First-principles data

Calculations on a Bi monomer at a close-packed step on Ir(100) with transition-state theory on RPBE with r²SCAN+rVV10's prefactor (remark: the same calculation in r2SCAN+rVV10 missed its lab check on barriers) yield a rate constant k(25 °C) per path for terrace hops of 0.0098 s⁻¹, a rate constant k(100 °C) per path for terrace hops of 7.2 s⁻¹, a rate constant k(250 °C) per path for terrace hops of 13000 s⁻¹ and a rate constant k(400 °C) per path for terrace hops of 850000 s⁻¹.
Calculations on a Fe monomer at a close-packed step on Au(100) with transition-state theory on PBEsol with r²SCAN+rVV10's prefactor (remark: the same calculation in r2SCAN+rVV10 missed its lab check on barriers) yield a rate constant k(25 °C) per path for terrace hops of 1.1e-06 s⁻¹, a rate constant k(100 °C) per path for terrace hops of 0.0062 s⁻¹, a rate constant k(250 °C) per path for terrace hops of 120 s⁻¹ and a rate constant k(400 °C) per path for terrace hops of 27000 s⁻¹.
Calculations on an adsorbed Hf monomer at a type-B step (triangular microfacet) on Pd(111) with transition-state theory on r²SCAN+rVV10 with PBEsol's prefactor (remark: this method missed its lab check on barriers; the adatom is metastable, as it's lower once it enters or rearranges the surface; the slab's magnetism may be an artefact; only a scale, as the barrier is under 3 kT) yield a rate constant k(25 °C) per path for terrace hops of 1.2e+11 s⁻¹, a rate constant k(100 °C) per path for terrace hops of 2.2e+11 s⁻¹, a rate constant k(250 °C) per path for terrace hops of 4.3e+11 s⁻¹ and a rate constant k(400 °C) per path for terrace hops of 6.2e+11 s⁻¹.